{"compound": "amorphous phase of InGaZnO4 (270 K/ps quench)", "system": "O atom (bonded to 2 Ga and 1 Zn; 3.40 Å from the defect) at interstitial H (charge -1; as H on metal; nearest metals Ga at 1.6 Å, Zn at 2.5 Å, Zn at 2.8 Å, Ga at 3.1 Å and Ga at 3.2 Å)", "method": "r2SCAN", "remark": "such values missed their lab check; a learned potential made the glass; usually not the lowest form at this charge", "C_Q (e²qQ/h) of ¹⁷O [MHz]": 5.96, "EFG tensor asymmetry": 0.63}